Simulation summary

non-crystalline SiO2 with 4.1 surface OH groups per square nanometer, reaction O-H* + Ru(EtCp)(dmpd) → O-Ru(EtCp)* + Hdmpd (Ru(EtCp)(dmpd) = (2,4-dimethylpentadienyl)(ethylcyclopentadienyl)ruthenium) at a full inhibitor layer of butylphosphonic acid (bound by BuPO3H2 + OH* → PC4H10O3* + H2O; 3.4 per nm²), supercell area of 1.45 nm²; HSE06-D3(BJ)//r²SCAN+rVV10 (remark: not checked against measurements; from a constrained structure, not a true saddle; one patch of a glass that a learned potential made; the slab has a lower form); transition-state energy relative to the separated reactants 3.12 eV; energy barrier with respect to the adsorbed state 3.98 eV; transition-state energy difference between the inhibited and uninhibited surfaces (inhibited − uninhibited, each at its best site) 3.68 eV